Q: What does SevenNet-l3i5 (machine-learned potential) give for the (100) face of CuSn2GaO4 (C2/m, monoclinic) (film 16.9 angstroms in thickness)?
A: The surface energy is 0.22 J/m2.

Task: estimate the DFT-HSE06 result for the (010) surface of Fe5PtPdNi3 (Amm2) (5.4 Å film) (remark: doubtful: it includes the strain energy of another functional's geometry).
Answer: surface energy 1.97 J/m2

Task: estimate the DFT-HSE06 result for the (100) surface of Zr2TaGe2 (P4/mbm) (10.4 Å film) (remark: doubtful: it includes the strain energy of another functional's geometry).
Answer: surface energy 2.57 J/m2

Task: estimate the BEEF-vdW result for the (100) face of ScNiSi3 (Cmmm, orthorhombic) (film 5.7 angstroms in thickness) (remark: doubtful: it includes the strain energy of another functional's geometry).
Answer: surface energy 1.59 J/m2

Q: What does PET-OMat-S (machine-learned potential) give for the (010) surface of CoRhAs2 (P21/m) (7.0 Å film)?
A: The surface energy is 1.04 J/m2.

Task: estimate the DFT-PBEsol result for the (110) face of Ti3GaO (Cmcm, orthorhombic) (film 5.9 angstroms in thickness).
Answer: surface energy 2.21 J/m2

Task: estimate the DFT-r2SCAN result for the (100) face of K2HgGeSe4 (I-42m, tetragonal) (film 15.9 angstroms in thickness).
Answer: surface energy 0.23 J/m2

Task: estimate the EAM (force field) result for the (10-11) face of Ag2Cu3 (R-3m, rhombohedral) (film 4.7 angstroms in thickness).
Answer: surface energy 1.12 J/m2

Task: estimate the DFT-HSE06 result for the (100) face of BaSrPtO3 (C2/m, monoclinic) (film 6.5 angstroms in thickness).
Answer: surface energy 0.55 J/m2

Q: What does SCAN+rVV10 give for the (100) face of CaRh2Si2 (I4/mmm, tetragonal) (film 8.1 angstroms in thickness) (remark: doubtful: it includes the strain energy of another functional's geometry)?
A: The surface energy is 2.00 J/m2.

Q: What does r²SCAN+rVV10+SOC give for the (010) face of Pb5S4Te (Immm, orthorhombic) (film 12.1 angstroms in thickness) (remark: doubtful: it includes the strain energy of another functional's geometry)?
A: The surface energy is 0.22 J/m2.

Task: estimate the DFT-r2SCAN result for the (010) face of CdHg2Se3 (Cc, monoclinic) (film 13.0 angstroms in thickness).
Answer: surface energy 0.26 J/m2